| formula | symmetry | case | theory | result |
|---|---|---|---|---|
| D022 Al3V | - | +3.6% isotropic strain within the (001) plane | r2SCAN+rVV10 | density of states within about 0.2 eV of the Fermi level 0.233 states/eV per atom; mean Fermi velocity 1.933 10⁵ m/s; energy relative to the unstrained cell 34.53 meV/atom; mean in-plane stress, positive in tension 9.965 GPa |
| AgLiO | I4/mmm | relaxed from I4/mmm | r2SCAN | formation energy -1.12 eV per atom |